{"formula": "wurtzite aluminum nitride", "case": "hydrogen–lithium complex (H_i–Li_Al), charge +1, spin 1, about Cs symmetry, nucleus: Al with 4 N at 1.87 to 1.90 Å, 1.9 Å from the atom with the most spin, mean of 4 alike", "xc": "PBEsol on HSE06 geometries", "remark": "the ground state is unsure", "quadrupole coupling constant CQ(²⁷Al) [MHz]": 3.26, "net unpaired spin inside the atomic Voronoi polyhedron [electrons]": 0.001}